DFT results

Crystal & Space group & System & Functional & Remark & Result \\
\hline
pristine NiAl (110) facet & - & surface Al atom (bonded to 6 Ni and Al, and to 2 F of the adsorbate; 0.3 Å above the adsorbate-free surface's top heavy atom) beside reacted SF4 (split into S (on Al and Ni), 2 × F (on Al and Ni) and 2 × F (on Al)), adsorbate coverage of 1.08 per nm² & r²SCAN on r²SCAN+rVV10 geometries & other products may be lower & Bader charge of Al (ground state) 2.05 e; Bader charge of Al (with the core hole, counting its charge) 1.13 e \\
alpha-aluminum(III) oxide & R-3c & O vacancy paired with a N-for-O substitution, in the q = +3 charge state & DFT-r2SCAN & - & Bader charge of Al (mean over 2 atoms 3.1 Å from the defect's centre) 2.48 e; Bader charge of O (mean over 4 atoms 3.5 Å from the defect's centre) -1.67 e \\
molybdenum monocarbide & P-6m2 & Al diffusion via vacancies, substitutional on the Mo site, paired with V_Mo & DFT-r2SCAN & - & Bader charge of Al (in the lowest state) 2.37 e; magnetic moment of Al (in the lowest state) 0.0 μB; relaxation volume (in the lowest state) -2.4 Å³; shortest Al-C distance (in the lowest state) 2.19 Å; shortest Al-Mo distance (in the lowest state) 2.77 Å \\
single Al atom on free-standing monolayer 1H-WS$_{2}$ with a V_WS3 vacancy complex (one W and three neighbouring S, cut from the upper face) & - & adatom binding site reached from the lower side & r²SCAN+rVV10 & - & Bader charge of Al 1.11 e; Hirshfeld moment of Al 0.47 μB; net spin moment 1 μB; shortest Al-S distance 2.34 Å; shortest Al-W distance 2.99 Å \\
pristine AlN (10-10) facet & - & surface Al atom (bonded to 3 N, and to P of the adsorbate; level with the adsorbate-free surface's top heavy atom) beside intact adsorbed PH3, adsorbate coverage of 1.08 per nm² & r²SCAN on r²SCAN+rVV10 geometries & - & Bader charge of Al (ground state) 2.36 e; Bader charge of Al (with the core hole, counting its charge) 2.52 e \\
α-quartz SiO2 & P3221 & Al on Si's site next to F on O's site, charge 0, atom: Al with 3 O at 1.68 to 1.70 Å and 1 F at 1.89 Å, part of the defect & DFT-r2SCAN & - & Bader charge of Al (ground state) 2.50 e \\
gallium(III) antimonide & F-43m & aluminum on a gallium site at a coherent twin boundary (CTB) on (111), rotational twin, charge state 0 & DFT-r2SCAN & - & Bader charge of Al (on the site nearest the fault plane) 1.82 e; distance from Al to its nearest atom (on the site nearest the fault plane) 2.669 Å; Bader charge of Al (far from the fault) 1.82 e; distance from Al to its nearest atom (far from the fault) 2.668 Å; relaxation volume (far from the fault) 1.4 Å³ \\
TiSi$_{2}$(001) (Strukturbericht C54, clean surface) & - & Al atom (bonded to 3 Cl, and to 2 Si and 2 Ti of the surface) of intact adsorbed AlCl3, adsorbate coverage of 0.64 per nm² & r²SCAN on r²SCAN+rVV10 geometries & the thin slab distorts; the surface is metastable, as it has a lower form; at best metastable, as a reacted form is lower; a bond of the surface opens & Bader charge of Al (ground state) 2.03 e; Bader charge of Al (with the core hole, counting its charge) 1.15 e; adsorbate's gain of Bader electrons with the core hole (which overstates the charge transfer) 1.60 \\